[DFT (r2SCAN)] tetragonal Mg2Co5GeB2 (P4/mbm): shear modulus = 106 GPa, E-modulus = 263 GPa
[HSE06+D3] triclinic KC4H4O5N2SF·H2O (P-1): calculated E_g (direct) = 5.83 eV, volumetric mass density = 2.04 g/cm³, decomposition energy (negative if stable) = 140 meV atom⁻¹
[DFT (r2SCAN)] rhombohedral Zr2Be17 (R-3m): net magnetic moment μ = 0.00 Bohr magnetons per atom
[DFT (r2SCAN)] rhombohedral GaAl7O12 (R-3): bulk elastic modulus = 254 GPa
[hybrid DFT (HSE06)] cotunnite-type calcium dihydride (Pnma): calculated E_g (direct) = 4.88 eV
[DFT (r2SCAN)] hexagonal TaMnGe (P-62m) (remark: the magnetic order is undecided): largest local moment = 3.02 Bohr magnetons, saturation magnetisation μ_0M_s = 0.21 T, absolute DOS spin polarization at E_F = 22 %, energetic preference for ferromagnetism over the lowest-lying alternative ordering = -71 meV per magnetic atom
[DFT (r2SCAN)] orthorhombic Nd2Cu2Hg (Cmmm): bulk elastic modulus = 68 GPa
[r2SCAN+rVV10] KSnSb (P63mc): volumetric mass density = 4.31 g/cm³, decomposition energy (negative if stable) = -38 meV atom⁻¹, E_coh = 2.82 eV atom⁻¹